First-principles data

Q: What does r²SCAN give for Ga1 Ni2 Pd1 (P4/mmm)?
A: The ρ × λ (worst axis) is 12.8 ×10⁻¹⁶ Ω m² and the spin polarization P of the electric current is 1 %.

Q: What does r²SCAN give for Ni14GeAs (P4/mmm)?
A: The ρ × λ (worst axis) is 12.2 ×10⁻¹⁶ Ω m² and the spin polarization P of the electric current is 38 %.